DFT results

Task: estimate the evGW0@r2SCAN result for stannite-type Cu₂HgSiTe₄.
Answer: calculated VBM–CBM gap 0.48 eV

Q: What does PET-OMat-S (machine-learned potential) give for BaInAl₃ in F222, No. 22?
A: The Γ-point frequency of the computational cell's topmost phonon branch is 318.4 cm^-1.

Task: estimate the PBEsol result for Ba₃Sr₃As₄P₂ in P6̄2m, No. 189 (remark: doubtful: the gap is so narrow that the bands may be inverted).
Answer: electron band mass 0.25 m₀

Task: estimate the rVV10 result for WRe₃S₆Te₂ in P3m1, No. 156.
Answer: volume per atom 20.5 Å3/atom

Q: What does HSE06 give for BaCaTe₂ in P4/mmm, No. 123 (constrained to the SrCaTe₂ lattice)?
A: The calculated VBM–CBM gap is 2.06 eV.

Task: estimate the LDA result for InAlN2 in Pmm2.
Answer: volume per atom 12.4 Å3/atom

Q: What does r²SCAN give for CaCuPtSi₂ in I4̄m2, No. 119 (ε_biax = +1.2% in the (001) plane) (remark: without LO-TO splitting)?
A: The highest-frequency Γ mode without LO–TO splitting is 395 cm^-1.

Task: estimate the PBEsol result for HfSnO₄ in Cmmm, No. 65 (ε_biax = -3% in the (001) plane) (remark: without LO-TO splitting).
Answer: highest-frequency Γ mode without LO–TO splitting 815 cm^-1

Task: estimate the PBEsol result for LN in P1̄, No. 2.
Answer: formation energy -2.59 eV per atom
Experiment gives LiNbO3 (hexagonal, R3c) a formation enthalpy of -1365.2 kJ/mol (298 K).

Q: What does HSE06 give for In₃Al₄P₄Bi₃ in R3m, No. 160?
A: The volume per atom is 27.6 Å3/atom.

Task: estimate the DD-r2SCANH result for tetragonal silver thiogallate.
Answer: calculated VBM–CBM gap 2.63 eV
Experiment gives it a band gap of 2.73 eV (direct).

Task: estimate the HSE06 result for MoCo in P4/mmm, No. 123 (biaxially strained by +2% in the (001) plane, cell otherwise fixed).
Answer: electronic density of states near the Fermi level (within about 0.2 eV) 0.422 states/eV per atom, average band velocity magnitude at E_F 8.207 10⁵ m/s, total energy per atom referenced to zero strain 21.20 meV atom⁻¹ and mean biaxial stress (tension positive) 13.10 GPa

Task: estimate the AFQMC result for RbPN₂ in I4/mcm, No. 140.
Answer: cohesion energy 3.460 eV per atom

Task: estimate the AM05 result for HfVO₄ in I4₁md, No. 109.
Answer: net magnetization 0.17 μB/atom

Q: What does PBEsol give for Cs3In2I5 in C2/m?
A: The volume per atom is 48.4 Å3/atom.

Q: What does HSE06 give for Al₅As₄Sb in R3m, No. 160?
A: The calculated minimum direct energy gap is 1.555 eV.